- monoclinic ordered Mg0.5Cd0.5Te (Cm): r²SCAN+rVV10 (remark: doubtful: it includes the strain energy of another functional's geometry) ΔH_mix relative to CdTe (P63mc) and MgTe (P63mc) 2.257 meV/atom